First-principles data

| formula | symmetry | case | method | remark | result |
|---|---|---|---|---|---|
| La2Pt8P | Amm2 | uniaxial strain ∥ [100]: +2.4%, transverse dimensions constant | rMS-RPBEl | - | electronic density of states near the Fermi level (within about 0.4 eV) 0.466 states/eV per atom |
| LaIrSbO6 | P-31c | - | PBEsol+SOC | doubtful: the average over energy may be far from the value at the Fermi level itself, and can even change the other way | electronic density of states near the Fermi level (within about 0.4 eV) 0.387 states/eV per atom |
| MnAu8Cu2 | C2/m | - | HSE06 | - | electronic density of states near the Fermi level (within about 0.4 eV) 0.239 states/eV per atom; spin polarization near E_F -2.30 %; maximum local spin moment 4.493 μB |
| Nb2SSeTe2 | P3m1 | +1% biaxial strain in the (0001) plane | rVV10 | - | electronic density of states near the Fermi level (within about 0.4 eV) 0.779 states/eV per atom; strain energy per atom 2.324 meV/atom; mean in-plane normal stress in the tension-positive convention 1.413 GPa |
| Nb10Pb7 | P-31m | - | r2SCAN | - | electronic density of states near the Fermi level (within about 0.4 eV) 0.596 states/eV per atom; G_VRH 44.33 GPa; polycrystalline Young's modulus (Hill) 117.4 GPa; elastic constant C11 182.8 GPa; elastic constant C12 100.6 GPa; elastic constant C13 79.70 GPa |
| La2RhIn8 | P4/mmm | - | PBEsol | - | electronic density of states near the Fermi level (within about 0.4 eV) 0.417 states/eV per atom |
| NbRu5PtAl5 | I-4m2 | - | r2SCAN | - | electronic density of states near the Fermi level (within about 0.4 eV) 0.375 states/eV per atom; G_VRH 124.8 GPa; polycrystalline Young's modulus (Hill) 316.7 GPa; elastic constant C11 392.2 GPa; elastic constant C12 143.3 GPa; elastic constant C13 147.1 GPa |
| Pt6Mn5Cu | C2/m | - | r2SCAN | not the ground state | electronic density of states near the Fermi level (within about 0.4 eV) 0.449 states/eV per atom; spin polarization near E_F -17.73 %; maximum local spin moment 4.148 μB |
| HfSn3TeS7 | Pm | - | rev-vdW-DF2 | - | electronic density of states near the Fermi level (within about 0.4 eV) 0.129 states/eV per atom |
| V9Nb2 | C2/m | - | r2SCAN | - | electronic density of states near the Fermi level (within about 0.4 eV) 1.535 states/eV per atom |
| Mn2IrCo2PdAl2 | P-4m2 | - | PBEsol | - | electronic density of states near the Fermi level (within about 0.4 eV) 0.438 states/eV per atom; spin polarization near E_F 48.90 %; maximum local spin moment 3.190 μB |
| PuAl3 | R-3m | - | BEEF-vdW | not the ground state | electronic density of states near the Fermi level (within about 0.4 eV) 1.562 states/eV per atom; spin polarization near E_F 71.54 %; maximum local spin moment 5.144 μB |
| W6Ni7 | R-3m | +1.5% biaxial strain in the (0001) plane | LDA | - | electronic density of states near the Fermi level (within about 0.4 eV) 1.115 states/eV per atom |
| MnFe8Ni3 | Pmmm | at 7.5 gigapascals | HSE06 | - | electronic density of states near the Fermi level (within about 0.4 eV) 0.262 states/eV per atom; spin polarization near E_F -9.96 %; maximum local spin moment 3.861 μB |
| HfTi2PdNi3P4 | Pm | ε_biax = -1% in the (001) plane | r2SCAN | - | electronic density of states near the Fermi level (within about 0.4 eV) 0.331 states/eV per atom; strain energy per atom 2.663 meV/atom; mean in-plane normal stress in the tension-positive convention -3.077 GPa |
| Hf4Pd2AgAu5 | I4mm | ordering with I4mm symmetry, 50% of pairs unlike | r2SCAN | - | electronic density of states near the Fermi level (within about 0.4 eV) 0.292 states/eV per atom; total energy with respect to the I4mm configuration with 40% unlike-atom pairs -3.307 meV/atom |
| Si5Ge6C | Pm | at 1.5 gigapascals | GFN1-xTB (tight binding) | - | electronic density of states near the Fermi level (within about 0.4 eV) 0.133 states/eV per atom |
| V2CrRh5 | Cm | - | r2SCAN | doubtful | electronic density of states near the Fermi level (within about 0.4 eV) 0.896 states/eV per atom; spin polarization near E_F 3.33 %; maximum local spin moment 2.704 μB; total energy with respect to the Amm2 configuration with 100% unlike-atom pairs 38.88 meV/atom |
| NbWMn4 | P-3m1 | - | r2SCAN | doubtful: the average over energy may be far from the value at the Fermi level itself, and can even change the other way | electronic density of states near the Fermi level (within about 0.4 eV) 1.311 states/eV per atom |
| La2CoIr3B4C2 | P-4m2 | - | PBEsol | - | electronic density of states near the Fermi level (within about 0.4 eV) 0.561 states/eV per atom; ΔE relative to the C222 configuration -2.478 meV/atom |
| Cr3WB4 | Pc | - | r²SCAN+rVV10 | - | electronic density of states near the Fermi level (within about 0.4 eV) 0.534 states/eV per atom |
| C4GeSi7 | P3m1 | - | r2SCAN | - | electronic density of states near the Fermi level (within about 0.4 eV) 0.166 states/eV per atom |
| RuIr3O8 | Immm | - | MS2 | - | electronic density of states near the Fermi level (within about 0.4 eV) 0.459 states/eV per atom |
| WGeSi2O8 | P3 | - | r²SCAN+rVV10 | - | electronic density of states near the Fermi level (within about 0.4 eV) 0.445 states/eV per atom |